First-principles data

r²SCAN+rVV10 gives the reaction HF(g) → HF(surface, split or whole) on structurally rearranged, initially clean (001) face of monoclinic HfO2 that has adsorbed 2.8 HF molecules per square nanometer (periodic surface cell, 1.05 nm² in area) (remark: not checked against measurements; a rebuilt layer, which a real surface needn't reach) a mean reaction energy (from zero up to this coverage) of -2.56 eV and a mean reaction energy (from 0.9 per nm² up to this coverage) of -2.40 eV.
r²SCAN+rVV10 predicts that the reaction HBr(g) → HBr(surface, split or whole) on HBr/anatase-TiO2(101) (coverage 5.2 nm⁻², clean starting surface) (periodic surface cell, 1.16 nm² in area) (remark: not checked against measurements) has a mean reaction energy (from zero up to this coverage) of -1.35 eV and a mean reaction energy (from 3.4 per nm² up to this coverage) of -1.46 eV.